Compound; Symmetry; Case; Method; Remark; Result
amorphous In-Ga-Zn oxide (In:Ga:Zn = 1:4:1); -; "Ga atom (neighbours O at 1.86, 1.86, 1.96, 1.97 and 1.99 Å; nearest metal Zn at 2.87 Å; 3.83 Å from the defect) at an O vacancy (charge +2; the missing O was bonded to 2 Ga and 1 Zn; nearest metals Ga at 2.2 Å, Zn at 2.5 Å, Ga at 2.9 Å, Ga at 3.0 Å and Ga at 3.2 Å)"; r2SCAN; "not checked against measurements; a learned potential made the glass; includes a lasting rearrangement of the glass; without the cell's charged background, about 0.2 eV higher per unit of positive charge; with the core hole its sign may differ"; "initial-state Ga 1s binding-energy shift (relative to its element's mean in the defect-free film) -0.61 eV; initial-state Ga 1s binding-energy shift (relative to the same atom without the defect) -0.40 eV"
HfF4(100) plus one HfF4 unit; -; reaction Hf* + 4 F* + 3 SiH4(g) → HfH3F(g) + 3 SiH3F(g) at the added Hf atom (originally bonded to 6 F), periodic surface cell, 1.52 nm² in area; HSE06-D3(BJ)//r2SCAN+rVV10; r2SCAN+rVV10 missed its lab check on which materials etch; overall reaction energy per atom removed 5.08 eV
niobium diboride; P6/mmm; Na diffusion via vacancies, substituting for Nb, as a complex with a vacant Nb site; r2SCAN; "not checked against measurements; the ideal crystal is unstable in this method; activation energies built on it missed their lab check"; "migration barrier (within the (001) plane) 6.30 eV; upper bound on the migration barrier (in all three dimensions) 8.69 eV; top of the highest hop in which the guest moves (above the lowest guest-vacancy pair) 3.20 eV"
amorphous 3:1:1 indium-gallium-zinc oxide; -; O atom (bonded to 3 In at 2.02 to 2.08 Å), melt-quench model no. 5, without defects; r2SCAN; "such values missed their lab check; a learned potential made the glass"; "quadrupole coupling C_Q of ¹⁷O 4.93 MHz; field-gradient asymmetry η 0.52"